collision-limit rate theory on r2SCAN-D4//ωB97X-D3(BJ) gives the bimolecular gas-phase abstraction step Br + SiH2(CH3)2 → SiH(CH3)2 + HBr (remark: no saddle was found, and the real rate may be far lower) an upper bound on log10 k_HPL at 100 °C (k in cm³/molecule/s) of -9.5, an upper bound on log10 k_HPL at 200 °C (k in cm³/molecule/s) of -9.4, an upper bound on log10 k_HPL at 300 °C (k in cm³/molecule/s) of -9.4 and an upper bound on log10 k_HPL at 400 °C (k in cm³/molecule/s) of -9.3.

LAK on r2SCAN geometries predicts that an O atom (neighbours Ga at 1.80 Å (which has 4 O), Zn at 1.91 Å (4 O), Zn at 1.94 Å (4 O); 3.54 Å from the defect) at an O vacancy (charge +2; the missing O was bonded to 1 In and 3 Zn; nearest metals Zn at 1.8 Å, Zn at 2.7 Å, In at 3.1 Å, Zn at 3.5 Å and Ga at 3.6 Å) in amorphous oxide with a metal composition of In:Ga:Zn = 2:1:2 (remark: such values missed their lab check; a learned potential made the glass; includes a lasting rearrangement of the glass; the sign means little, as η is near 1) has a ¹⁷O quadrupolar coupling constant C_Q of -4.37 MHz and an electric-field-gradient (EFG) asymmetry η of 0.89.